crystal	space group	theory	result
tetragonal ZrTa4	I4/m	r2SCAN	closest Ta–Ta contact distance 2.84 angstrom; distance between the nearest zirconium and tantalum atoms 3.00 angstrom
triclinic K3TiO3(NH2)	P-1	r2SCAN	distance between the nearest nitrogen and hydrogen atoms 1.02 angstrom; distance between the nearest titanium and oxygen atoms 1.79 angstrom; distance between the nearest potassium and oxygen atoms 2.65 angstrom